Calculated properties

Q: What does r²SCAN with HSE06 band edges give for K on Si's site in 3C-SiC (space group F-43m) (with the pure elements as reservoirs) (remark: not converged with the cell's size; not checked against measurements)?
A: The midgap formation energy is 9.35 eV and the energetically most favorable charge state, Fermi level halfway between VBM and CBM is 1 e.

Task: estimate the rev-vdW-DF2 with HSE06 band edges result for an In dopant on a Hf site in HfO$_2$ (space group Pca2$_1$, #29) (with the pure elements as reservoirs) (remark: not checked against measurements).
Answer: midgap formation energy 5.93 eV and energetically most favorable charge state, Fermi level halfway between VBM and CBM -1 e

Q: What does r²SCAN with HSE06 band edges give for a Zn dopant on a Sc site in Al$_7$ScN$_8$ (space group Cm, #8) (an ordered alloy, with the pure elements as reservoirs) (remark: not checked against measurements)?
A: The midgap formation energy is 3.33 eV and the energetically most favorable charge state, Fermi level halfway between VBM and CBM is -1 e.

Q: What does HSE06 give for an Al dopant on a Hf site in ZrHfO$_4$ (space group P2$_1$, #4) (an ordered alloy, with the pure elements as reservoirs) (remark: a hybrid suits this metal reservoir poorly; not checked against measurements)?
A: The midgap formation energy is 3.52 eV, the energetically most favorable charge state, Fermi level halfway between VBM and CBM is -1 e, the defect formation energy of the +1 charge state for E$_F$ at the valence band edge is 3.71 eV and the defect formation energy of the -1 charge state for E$_F$ at the valence band edge is 6.39 eV.